We ran RPBE//rev-vdW-DF2 on the reaction CCCCC* → CCC* + C2* on Ir(111) (remark: not checked against measurements) and found that its reaction energy with each species adsorbed separately is 0.44 eV.
When Ti(cyclo[CCHCHCHCH])Cl3* dissociation on Al-terminated Al3Ti(110) (forming TiCl3* + cyclo[CCHCHCHCH]*) is calculated with optB88-vdW//rev-vdW-DF2 (remark: this method puts whole depositions too far uphill), the reaction energy with each species adsorbed separately is 0.61 eV.